compound  functional  remark  log10 k_fwd (s⁻¹ per site, unit coverages) at 200 °C  log10 k_fwd (s⁻¹ per site, unit coverages) at 300 °C  log10 k_fwd (s⁻¹ per site, unit coverages) at 400 °C  base-10 logarithm of the per-site reverse rate constant in s⁻¹ at 300 °C and unit coverages
cyclo[CH(O)CHCHCHCH](ads) + O(ads) → cyclo[CCHCH(O)CHCH](ads) + OH(ads) on Ir(100)  harmonic transition-state theory on RPBE//rev-vdW-DF2  the barrier may be too low, as DFT didn't follow the whole path  1.1  3.1  4.5  5.5